Computed values

| Compound | Space group | System | measured | Theory | Remark | Result |
|---|---|---|---|---|---|---|
| CsPOS2 | Immm | - | - | r²SCAN+rVV10 | - | volume 28.6 Å³/atom |
| LaScGe | I4/mmm | - | - | r²SCAN | - | density 5.45 g/cm³; energy above competing phases -33 meV/atom; states at Fermi level 0.51 per eV per atom |
| La3Ge2Si2 | C2/m | (11-2) facet | - | r²SCAN | - | surface energy 0.82 J/m2 |
| BaCaSn | Pnma | - | - | r²SCAN | - | volume 38.1 Å³/atom |
| Mg2VO3 | C2/m | - | - | r²SCAN+U | - | net moment 0.00 μB/atom |
| SrCoSbO5 | P21/c | - | - | r²SCAN | - | energy of formation -1.90 eV/atom |
| Mn3Si2Se6 | P-31c | - | - | r²SCAN | - | bulk modulus 47 GPa |
| CsLi2Sb | Pmmn | temperature: 300, carriers: electrons, doping: 19 | - | phonons at Γ and the response to a field (r²SCAN+rVV10) | - | static permittivity, as AMSET was given it 10.2; polar phonon's effective energy 13 meV |
| Cr23C6-type Fe23B6 | Fm-3m | - | density = 7.38 g/cm³ (cubic) | r²SCAN | - | density 7.39 g/cm³; energy above competing phases 33 meV/atom; cohesive energy 5.10 eV/atom; states at Fermi level 0.51 per eV per atom |
| Ti2PdCu2 | P4/nmm | - | - | r²SCAN | - | bulk modulus 158 GPa |
| NiRh4Si2 | R-3m | - | - | r²SCAN | - | net moment 0.20 μB/atom |
| Na2Zn2Si2O7 | Ama2 | (011) facet | - | r²SCAN | perhaps lowered by a distortion | surface energy 0.87 J/m2 |
| ordered Mg0.5Zn0.5SiP2 | I-4 | (103) facet | - | r²SCAN | may be polar | surface energy 1.04 J/m2 |
| Ag2CdSiSe3S | Cm | - | - | HSE06 | - | theoretical band gap 1.47 eV |
| GdCoGa2 | Cmcm | - | - | r²SCAN | - | density 8.49 g/cm³; energy above competing phases 87 meV/atom; cohesive energy 4.08 eV/atom; states at Fermi level 0.66 per eV per atom |
| K2NaCl3 | P-3m1 | - | - | r²SCAN+rVV10 | - | energy of formation -2.23 eV/atom |